Gd2Zn (I4/mmm), (110) surface, slab: large | RPBE | chlorine adsorption energy calculated with the RPBE functional: -2.53 eV | E_ads of OH (RPBE): -1.90 eV | ΔE(*Cl) − ΔE(*OH) (GGA-RPBE): -0.632 eV
pyrite iridium oxide, (1 1 1) facet | RPBE | chlorine adsorption energy calculated with the RPBE functional: -0.02 eV
Ga₂Mg₃Y (Immm), (0 1 1) facet | RPBE | chlorine adsorption energy calculated with the RPBE functional: -2.064 eV
Al₅Cu₅Y₂ (Pmmm) | RPBE | chlorine adsorption energy calculated with the RPBE functional: -2.125 eV